Calculated properties

crystal, space group, case, expt., theory, result
NaCl-type LaP(100) surface, -, -, -, r2SCAN+rVV10, surface energy 0.81 J/m²
Ge3Ir2Te3, "R-3, #148", -, -, "r2SCAN with the gap of HSE06, with independent particles", film's extinction coefficient k at 365 nm 2.62; film's refractive index n at 365 nm 4.62
GeO2, "Pmn21, #31", -, "GeO2 (phase not stated): formation enthalpy = -580 kJ/mol, or -2 eV/atom (298 K)", DFT-HSE06, energy of formation -1.67 eV per atom
Be5Si2N6, "C2, #5", -, -, DFT-HSE06, theoretical least direct gap 4.15 eV; density 3.09 g/cm³; energy above competing phases 34 meV/atom
BaB2N2F2, "P-3, #147", -, -, DFT-HSE06, theoretical least direct gap 6.05 eV; theoretical band gap with spin-orbit coupling 5.72 eV
ZrSn2O6, "P-31m, #162", -, -, DFT-r2SCAN, energy of formation -2.39 eV per atom
CuBe2BS4, "I-4, #82", temperature: 300, -, DFT-HSE06, lattice thermal conductivity in its best direction at 300 K by the Boltzmann equation in HSE06 24.43 W/(m K); mean lattice thermal conductivity with one isotope of each element at 300 K by the Boltzmann equation in HSE06 23.56 W/(m K); share of the heat-carrying phonons' scattering that is by four-phonon collisions at 300 K by the Boltzmann equation in HSE06 5.2 %; free path beyond which half of the heat is carried at 300 K by the Boltzmann equation in HSE06 488.0 nm; lattice thermal conductivity along a at 300 K by the Boltzmann equation in HSE06 24.43 W/(m K); lattice thermal conductivity along b at 300 K by the Boltzmann equation in HSE06 24.43 W/(m K)
Pd2AgSi3Sb2P6, "I-42m, #121", -, -, DFT-PBEsol, shear modulus 45 GPa; Young's modulus 117 GPa
RhPtSi, "F-43m, #216", -, -, DFT-r2SCAN, density 12.20 g/cm³; energy above competing phases -107 meV/atom; cohesive energy 6.13 eV/atom; states at Fermi level 0.31 per eV per atom
CaB2O4-I, -, -, -, PBE0, theoretical band gap 7.78 eV
half-Heusler ScNiBi, F-43m, -, -, DFT-r2SCAN, density 8.67 g/cm³; energy above competing phases -136 meV/atom; cohesive energy 4.36 eV/atom
SrCd2Sb2, "Pnma, #62", -, -, DFT-HSE06, theoretical band gap 0.77 eV